DFT-PBEsol gives the (111) surface of Cu3Au-type MnPt$_3$ (6.8 Å thick film) a N(E) within ~0.2 eV of E$_F$ of 1.074 states/eV per atom, a degree of spin polarisation around E$_F$ of -4.42 % and a maximum local spin moment of 4.423 μB. HSE06@PBE predicts that the (010) surface of Al$_5$P$_3$As$_2$ (Imm2) (9.8 Å thick film) has an ionisation energy of 6.06 eV.